With GGA-PBE, we obtain for MoW3O12 [No. 148] (-1% biaxial strain in the (11-20) plane) (remark: doubtful) a mean electron effective mass of 0.24 electron masses.
With SevenNet-l3i5 (machine-learned potential), we obtain for a sheet of SnSeTe a mean in-plane Young's modulus of the sheet of 19.79 N/m.
Calculations on ScInN2 [C2/m] (+0.8% biaxial strain in the (001) plane) with GGA-PBEsol yield a longest distance from Sc to its first shell of neighbours of 2.302 Å and a strain normal to the (001) plane of -0.499 %.
With PBE+D3(BJ), we obtain for MgZn4S5 [R3m] (+1.5% biaxial strain in the (0001) plane) a hole mass (harmonic mean over directions) of 0.464 m_e.